Relaxed structures from a DFT study of AlEt3 adsorbed on bare wurtzite ZnO(10-10)

They can include metastable forms and reference structures, such as a clean host or a free molecule. Learned potentials proposed many of the starting structures, and made any amorphous part.

A slab (AlC6H15O64Zn64), relaxed in r2SCAN+rVV10 with the first 64 atoms held:
150
Lattice="12.9027 0 0 0 10.3924 0 0 0 30" pbc="T T F"
O 1.611 1.972 5
O 4.837 1.972 5
O 8.062 1.972 5
O 11.288 1.972 5
O 1.611 7.168 5
O 4.837 7.168 5
O 8.062 7.168 5
O 11.288 7.168 5
Zn 1.607 0.163 5.344
Zn 4.833 0.163 5.344
Zn 8.059 0.163 5.344
Zn 11.284 0.163 5.344
Zn 1.607 5.359 5.344
Zn 4.833 5.359 5.344
Zn 8.059 5.359 5.344
Zn 11.284 5.359 5.344
Zn 3.224 2.578 5.815
Zn 6.45 2.578 5.815
Zn 9.675 2.578 5.815
Zn 12.901 2.578 5.815
Zn 3.224 7.774 5.815
Zn 6.45 7.774 5.815
Zn 9.675 7.774 5.815
Zn 12.901 7.774 5.815
O 3.22 4.541 5.964
O 6.446 4.541 5.964
O 9.671 4.541 5.964
O 12.897 4.541 5.964
O 3.22 9.737 5.964
O 6.446 9.737 5.964
O 9.671 9.737 5.964
O 12.897 9.737 5.964
O 0.003 1.941 7.765
O 3.228 1.941 7.765
O 6.454 1.941 7.765
O 9.68 1.941 7.765
O 0.003 7.137 7.765
O 3.228 7.137 7.765
O 6.454 7.137 7.765
O 9.68 7.137 7.765
Zn -0.001 5.179 7.878
Zn 3.225 5.179 7.878
Zn 6.45 5.179 7.878
Zn 9.676 5.179 7.878
Zn -0.001 10.376 7.878
Zn 3.225 10.376 7.878
Zn 6.45 10.376 7.878
Zn 9.676 10.376 7.878
Zn 1.616 2.556 8.675
Zn 4.841 2.556 8.675
Zn 8.067 2.556 8.675
Zn 11.293 2.556 8.675
Zn 1.616 7.752 8.675
Zn 4.841 7.752 8.675
Zn 8.067 7.752 8.675
Zn 11.293 7.752 8.675
O 1.612 4.53 8.758
O 4.838 4.53 8.758
O 8.064 4.53 8.758
O 11.289 4.53 8.758
O 1.612 9.726 8.758
O 4.838 9.726 8.758
O 8.064 9.726 8.758
O 11.289 9.726 8.758
O 4.835 7.127 10.549
O 1.623 1.933 10.566
O 4.834 1.94 10.557
O 8.059 1.929 10.562
O 11.288 1.935 10.561
Zn 1.617 5.17 10.638
Zn 4.839 5.159 10.636
Zn 8.068 5.165 10.635
Zn 11.291 5.16 10.643
O 1.642 7.144 10.575
O 8.06 7.137 10.56
O 11.299 7.134 10.569
Zn 1.61 10.347 10.638
Zn 8.06 10.347 10.64
Zn 4.834 10.365 10.617
Zn 11.279 10.351 10.637
Zn 0.003 2.591 11.431
Zn 9.672 2.583 11.439
Zn 6.432 7.784 11.448
Zn 9.674 7.771 11.449
Zn 3.233 2.591 11.456
Zn 6.444 2.567 11.452
O 6.455 4.524 11.531
Zn 0.021 7.772 11.455
Zn 3.261 7.769 11.503
O 3.238 9.737 11.535
O 6.431 9.749 11.548
O 9.669 9.731 11.55
O 12.893 9.732 11.531
O 0.005 4.548 11.552
O 3.227 4.547 11.554
O 9.677 4.541 11.552
O 12.897 1.95 13.344
O 6.456 7.146 13.307
O 3.266 1.944 13.369
O 6.417 1.923 13.365
O 9.67 1.937 13.354
Zn 6.472 5.18 13.441
O 0.034 7.144 13.376
O 9.682 7.136 13.366
O 3.284 7.171 13.404
Zn 3.215 10.363 13.424
Zn 0.01 5.176 13.507
Zn 3.217 5.194 13.485
Zn 9.674 5.169 13.502
Zn 6.424 10.342 13.456
Zn 9.656 10.359 13.494
Zn 12.869 10.373 13.465
Zn 1.625 2.738 13.956
Zn 8.043 2.732 13.968
Zn 11.283 2.765 13.962
Zn 8.059 7.922 14.016
Zn 11.307 7.947 13.966
Zn 4.85 2.8 14.068
Zn 1.647 7.95 14.052
O 1.6 9.794 14.233
O 1.625 4.549 14.313
O 8.056 4.546 14.31
O 4.854 4.634 14.315
O 11.293 4.573 14.318
O 8.031 9.758 14.291
O 11.273 9.76 14.312
Zn 4.905 7.629 14.377
O 4.798 9.714 14.372
H 7.424 6.523 15.775
H 4.723 1.87 15.91
H 2.402 7.523 15.988
Al 4.795 9.492 16.17
H 6.979 0.415 16.292
H 5.055 6.427 16.344
C 5.525 7.421 16.395
H 7.582 8.202 16.412
C 7.049 7.248 16.514
H 2.368 10.18 16.497
C 5.376 1.795 16.809
H 6.059 2.651 16.78
C 6.064 0.422 16.896
C 2.251 8.078 16.938
C 2.991 9.422 16.982
H 1.171 8.171 17.086
H 5.136 7.763 17.37
H 7.345 6.829 17.479
H 4.681 1.961 17.636
H 2.622 7.377 17.69
H 6.381 0.252 17.93
H 3.07 9.731 18.032

A slab (AlC6H15O64Zn64), relaxed in r2SCAN+rVV10 with the first 64 atoms held:
150
Lattice="12.9027 0 0 0 10.3924 0 0 0 30" pbc="T T F"
O 1.611 1.972 5
O 4.837 1.972 5
O 8.062 1.972 5
O 11.288 1.972 5
O 1.611 7.168 5
O 4.837 7.168 5
O 8.062 7.168 5
O 11.288 7.168 5
Zn 1.607 0.163 5.344
Zn 4.833 0.163 5.344
Zn 8.059 0.163 5.344
Zn 11.284 0.163 5.344
Zn 1.607 5.359 5.344
Zn 4.833 5.359 5.344
Zn 8.059 5.359 5.344
Zn 11.284 5.359 5.344
Zn 3.224 2.578 5.815
Zn 6.45 2.578 5.815
Zn 9.675 2.578 5.815
Zn 12.901 2.578 5.815
Zn 3.224 7.774 5.815
Zn 6.45 7.774 5.815
Zn 9.675 7.774 5.815
Zn 12.901 7.774 5.815
O 3.22 4.541 5.964
O 6.446 4.541 5.964
O 9.671 4.541 5.964
O 12.897 4.541 5.964
O 3.22 9.737 5.964
O 6.446 9.737 5.964
O 9.671 9.737 5.964
O 12.897 9.737 5.964
O 0.003 1.941 7.765
O 3.228 1.941 7.765
O 6.454 1.941 7.765
O 9.68 1.941 7.765
O 0.003 7.137 7.765
O 3.228 7.137 7.765
O 6.454 7.137 7.765
O 9.68 7.137 7.765
Zn -0.001 5.179 7.878
Zn 3.225 5.179 7.878
Zn 6.45 5.179 7.878
Zn 9.676 5.179 7.878
Zn -0.001 10.376 7.878
Zn 3.225 10.376 7.878
Zn 6.45 10.376 7.878
Zn 9.676 10.376 7.878
Zn 1.616 2.556 8.675
Zn 4.841 2.556 8.675
Zn 8.067 2.556 8.675
Zn 11.293 2.556 8.675
Zn 1.616 7.752 8.675
Zn 4.841 7.752 8.675
Zn 8.067 7.752 8.675
Zn 11.293 7.752 8.675
O 1.612 4.53 8.758
O 4.838 4.53 8.758
O 8.064 4.53 8.758
O 11.289 4.53 8.758
O 1.612 9.726 8.758
O 4.838 9.726 8.758
O 8.064 9.726 8.758
O 11.289 9.726 8.758
O 11.287 1.931 10.549
O 1.609 1.941 10.56
O 4.848 1.938 10.569
O 8.094 1.947 10.574
Zn 1.609 5.151 10.64
Zn 4.828 5.155 10.637
Zn 8.061 5.151 10.638
Zn 11.285 5.169 10.616
O 1.608 7.125 10.563
O 4.837 7.132 10.561
O 8.074 7.13 10.566
O 11.286 7.136 10.557
Zn 1.616 10.361 10.635
Zn 4.84 10.356 10.643
Zn 8.068 10.366 10.638
Zn 11.291 10.355 10.635
Zn 3.223 2.574 11.449
Zn 12.883 2.587 11.448
Zn 3.221 7.779 11.44
Zn 6.454 7.787 11.431
Zn 6.473 2.576 11.455
Zn 9.713 2.572 11.503
O 3.218 4.535 11.55
O 6.442 4.536 11.531
O 9.69 4.54 11.535
O 12.882 4.552 11.548
Zn 9.685 7.787 11.455
Zn 12.895 7.763 11.452
O 0.004 9.72 11.531
O 3.225 9.737 11.553
O 6.457 9.745 11.552
O 9.679 9.744 11.554
O 0.005 1.95 13.307
O 6.447 7.146 13.344
O 3.232 1.94 13.366
O 6.486 1.948 13.376
O 9.736 1.974 13.404
Zn 9.666 5.167 13.423
O 3.218 7.133 13.355
O 9.717 7.14 13.368
O 12.869 7.119 13.366
Zn 0.021 10.376 13.441
Zn 12.876 5.146 13.455
Zn 3.205 5.163 13.494
Zn 6.418 5.177 13.465
Zn 3.223 10.365 13.502
Zn 6.462 10.372 13.507
Zn 9.67 10.391 13.485
Zn 1.608 2.726 14.016
Zn 4.856 2.752 13.966
Zn 1.591 7.929 13.969
Zn 8.076 7.935 13.955
Zn 4.832 7.961 13.962
Zn 8.099 2.753 14.053
Zn 11.301 7.995 14.069
O 8.051 4.597 14.233
O 1.58 4.562 14.291
O 4.822 4.564 14.312
O 1.605 9.743 14.31
O 8.077 9.746 14.313
O 4.842 9.769 14.318
O 11.305 9.83 14.315
Zn 11.358 2.433 14.377
O 11.249 4.517 14.371
H 0.977 1.333 15.777
H 11.151 7.066 15.909
H 8.86 2.324 15.985
Al 11.246 4.297 16.169
H 11.512 1.235 16.346
H 0.521 5.626 16.28
C 11.98 2.229 16.397
H 1.133 3.013 16.411
C 0.602 2.059 16.515
H 8.82 4.987 16.496
C 11.815 6.999 16.801
H 12.493 7.859 16.761
C 8.699 2.883 16.931
C 12.511 5.63 16.888
C 9.441 4.226 16.979
H 7.617 2.979 17.068
H 11.591 2.57 17.372
H 0.899 1.641 17.48
H 11.127 7.165 17.633
H 9.061 2.184 17.69
H 12.835 5.465 17.92
H 9.52 4.532 18.031

A slab (AlC6H15O64Zn64), relaxed in r2SCAN+rVV10 with the first 64 atoms held:
150
Lattice="12.9027 0 0 0 10.3924 0 0 0 30" pbc="T T F"
O 1.611 1.972 5
O 4.837 1.972 5
O 8.062 1.972 5
O 11.288 1.972 5
O 1.611 7.168 5
O 4.837 7.168 5
O 8.062 7.168 5
O 11.288 7.168 5
Zn 1.607 0.163 5.344
Zn 4.833 0.163 5.344
Zn 8.059 0.163 5.344
Zn 11.284 0.163 5.344
Zn 1.607 5.359 5.344
Zn 4.833 5.359 5.344
Zn 8.059 5.359 5.344
Zn 11.284 5.359 5.344
Zn 3.224 2.578 5.815
Zn 6.45 2.578 5.815
Zn 9.675 2.578 5.815
Zn 12.901 2.578 5.815
Zn 3.224 7.774 5.815
Zn 6.45 7.774 5.815
Zn 9.675 7.774 5.815
Zn 12.901 7.774 5.815
O 3.22 4.541 5.964
O 6.446 4.541 5.964
O 9.671 4.541 5.964
O 12.897 4.541 5.964
O 3.22 9.737 5.964
O 6.446 9.737 5.964
O 9.671 9.737 5.964
O 12.897 9.737 5.964
O 0.003 1.941 7.765
O 3.228 1.941 7.765
O 6.454 1.941 7.765
O 9.68 1.941 7.765
O 0.003 7.137 7.765
O 3.228 7.137 7.765
O 6.454 7.137 7.765
O 9.68 7.137 7.765
Zn -0.001 5.179 7.878
Zn 3.225 5.179 7.878
Zn 6.45 5.179 7.878
Zn 9.676 5.179 7.878
Zn -0.001 10.376 7.878
Zn 3.225 10.376 7.878
Zn 6.45 10.376 7.878
Zn 9.676 10.376 7.878
Zn 1.616 2.556 8.675
Zn 4.841 2.556 8.675
Zn 8.067 2.556 8.675
Zn 11.293 2.556 8.675
Zn 1.616 7.752 8.675
Zn 4.841 7.752 8.675
Zn 8.067 7.752 8.675
Zn 11.293 7.752 8.675
O 1.612 4.53 8.758
O 4.838 4.53 8.758
O 8.064 4.53 8.758
O 11.289 4.53 8.758
O 1.612 9.726 8.758
O 4.838 9.726 8.758
O 8.064 9.726 8.758
O 11.289 9.726 8.758
O 1.611 1.931 10.546
O 4.83 1.943 10.565
O 8.065 1.931 10.564
O 11.319 1.949 10.579
Zn 4.847 5.15 10.634
Zn 11.292 5.148 10.64
Zn 1.609 5.175 10.617
Zn 8.062 5.158 10.64
O 1.607 7.142 10.555
O 4.845 7.123 10.555
O 8.062 7.134 10.571
O 11.292 7.124 10.56
Zn 8.065 10.346 10.644
Zn 1.61 10.356 10.633
Zn 4.845 10.363 10.636
Zn 11.292 10.365 10.64
Zn 9.685 2.577 11.437
Zn 3.233 7.787 11.422
Zn 12.897 7.794 11.439
Zn 0.044 2.571 11.499
Zn 3.201 2.574 11.465
Zn 6.446 2.572 11.452
O 0.018 4.538 11.545
O 3.213 4.54 11.522
O 9.676 4.537 11.545
Zn 6.442 7.773 11.463
Zn 9.683 7.774 11.452
O 3.226 9.742 11.535
O 9.683 9.734 11.549
O 6.452 4.533 11.553
O 6.449 9.732 11.552
O 0.002 9.751 11.561
O 3.183 1.965 13.342
O 0.014 7.135 13.339
O 3.206 7.13 13.308
O 6.45 1.926 13.366
O 9.683 1.928 13.353
O 0.081 1.984 13.414
Zn 3.256 5.167 13.401
Zn 12.892 5.167 13.434
O 6.424 7.13 13.377
O 9.693 7.139 13.37
Zn 0.01 0.004 13.501
Zn 6.441 5.159 13.499
Zn 9.673 5.17 13.491
Zn 6.444 10.346 13.504
Zn 3.228 10.386 13.458
Zn 9.678 10.351 13.5
Zn 4.818 2.695 14.011
Zn 11.31 2.721 13.958
Zn 8.067 2.75 13.964
Zn 8.056 7.93 13.972
Zn 11.312 7.944 14.024
Zn 1.618 7.976 13.959
Zn 4.8 7.921 14.061
O 4.818 4.531 14.285
O 11.299 4.542 14.26
O 8.062 4.561 14.313
O 8.064 9.744 14.313
O 1.626 9.781 14.33
O 4.819 9.755 14.311
O 11.305 9.769 14.314
Zn 1.655 2.54 14.43
O 1.63 4.636 14.366
H 4.448 6.463 15.652
H 12.029 6.452 15.773
H 3.838 1.07 15.904
Al 1.704 4.534 16.161
H 3.087 7.481 16.232
H 4.291 2.743 16.341
H 1.499 1.439 16.507
C 2.135 2.334 16.451
C 3.836 6.735 16.529
C 3.609 1.911 16.568
H 12.075 4.226 16.758
C 12.389 6.353 16.807
C 12.879 4.914 17.038
H 0.273 7.102 16.959
C 3.213 5.444 17.084
H 4.5 7.231 17.243
H 4.031 4.742 17.277
H 1.832 2.833 17.389
H 11.554 6.636 17.455
H 3.871 1.577 17.576
H 0.132 4.771 18.117
H 2.797 5.675 18.076

A slab (AlC6H15O64Zn64), relaxed in r2SCAN+rVV10 with the first 64 atoms held:
150
Lattice="12.9027 0 0 0 10.3924 0 0 0 30" pbc="T T F"
O 1.611 1.972 5
O 4.837 1.972 5
O 8.062 1.972 5
O 11.288 1.972 5
O 1.611 7.168 5
O 4.837 7.168 5
O 8.062 7.168 5
O 11.288 7.168 5
Zn 1.607 0.163 5.344
Zn 4.833 0.163 5.344
Zn 8.059 0.163 5.344
Zn 11.284 0.163 5.344
Zn 1.607 5.359 5.344
Zn 4.833 5.359 5.344
Zn 8.059 5.359 5.344
Zn 11.284 5.359 5.344
Zn 3.224 2.578 5.815
Zn 6.45 2.578 5.815
Zn 9.675 2.578 5.815
Zn 12.901 2.578 5.815
Zn 3.224 7.774 5.815
Zn 6.45 7.774 5.815
Zn 9.675 7.774 5.815
Zn 12.901 7.774 5.815
O 3.22 4.541 5.964
O 6.446 4.541 5.964
O 9.671 4.541 5.964
O 12.897 4.541 5.964
O 3.22 9.737 5.964
O 6.446 9.737 5.964
O 9.671 9.737 5.964
O 12.897 9.737 5.964
O 0.003 1.941 7.765
O 3.228 1.941 7.765
O 6.454 1.941 7.765
O 9.68 1.941 7.765
O 0.003 7.137 7.765
O 3.228 7.137 7.765
O 6.454 7.137 7.765
O 9.68 7.137 7.765
Zn -0.001 5.179 7.878
Zn 3.225 5.179 7.878
Zn 6.45 5.179 7.878
Zn 9.676 5.179 7.878
Zn -0.001 10.376 7.878
Zn 3.225 10.376 7.878
Zn 6.45 10.376 7.878
Zn 9.676 10.376 7.878
Zn 1.616 2.556 8.675
Zn 4.841 2.556 8.675
Zn 8.067 2.556 8.675
Zn 11.293 2.556 8.675
Zn 1.616 7.752 8.675
Zn 4.841 7.752 8.675
Zn 8.067 7.752 8.675
Zn 11.293 7.752 8.675
O 1.612 4.53 8.758
O 4.838 4.53 8.758
O 8.064 4.53 8.758
O 11.289 4.53 8.758
O 1.612 9.726 8.758
O 4.838 9.726 8.758
O 8.064 9.726 8.758
O 11.289 9.726 8.758
O 1.615 1.93 10.546
O 4.821 1.946 10.57
O 8.059 1.931 10.562
O 11.312 1.946 10.575
Zn 1.613 5.176 10.616
Zn 4.84 5.151 10.637
Zn 8.062 5.159 10.637
Zn 11.286 5.151 10.635
O 1.611 7.144 10.558
O 4.842 7.126 10.559
O 8.073 7.135 10.569
O 11.297 7.126 10.561
Zn 8.065 10.347 10.643
Zn 1.613 10.355 10.635
Zn 4.84 10.364 10.638
Zn 11.29 10.363 10.639
Zn 6.441 2.576 11.448
Zn 9.68 2.574 11.435
Zn 3.229 7.785 11.435
Zn 6.452 7.776 11.446
Zn 12.901 7.796 11.448
Zn 0.04 2.568 11.487
Zn 3.195 2.58 11.478
O 0.013 4.535 11.526
O 3.211 4.546 11.536
O 6.452 4.536 11.546
O 9.674 4.534 11.541
Zn 9.693 7.775 11.459
O 3.226 9.741 11.548
O 9.681 9.733 11.549
O 6.448 9.734 11.551
O 0.001 9.752 11.555
O 9.669 1.92 13.348
O 0.026 7.14 13.344
O 3.223 7.132 13.337
O 6.446 1.934 13.364
O 0.067 1.97 13.393
O 3.164 1.978 13.364
Zn 3.247 5.165 13.428
Zn 12.871 5.175 13.404
O 6.44 7.134 13.364
O 9.707 7.138 13.376
Zn 3.216 0.007 13.473
Zn 6.446 5.163 13.491
Zn 9.669 5.169 13.482
Zn 9.682 10.342 13.501
Zn 0.004 10.384 13.495
Zn 6.455 10.359 13.501
Zn 11.302 2.704 13.942
Zn 4.812 2.699 14.006
Zn 8.064 2.755 13.966
Zn 8.071 7.93 13.972
Zn 1.626 7.968 14.004
Zn 4.825 7.962 13.982
Zn 11.326 7.927 14.069
O 11.294 4.524 14.242
O 4.827 4.533 14.27
O 1.595 4.639 14.345
O 8.062 4.566 14.313
O 8.064 9.742 14.315
O 1.618 9.784 14.332
O 4.823 9.777 14.309
O 11.303 9.76 14.321
Zn 1.618 2.553 14.43
H 11.659 6.322 15.671
H 3.734 1.179 15.997
H 2.775 7.406 15.972
Al 1.595 4.569 16.146
H 4.085 5.208 16.383
H 1.344 1.46 16.494
C 1.963 2.368 16.476
H 4.107 2.839 16.532
C 12.173 6.442 16.638
H 0.009 7.248 16.55
C 3.439 1.982 16.681
H 12.019 4.319 16.922
C 3.171 5.46 16.93
C 12.796 5.085 17.021
C 3.001 6.987 16.969
H 3.896 7.519 17.309
H 1.59 2.865 17.39
H 11.419 6.783 17.353
H 2.178 7.298 17.617
H 3.635 1.605 17.689
H 3.328 5.105 17.957
H 0.137 5.116 18.094
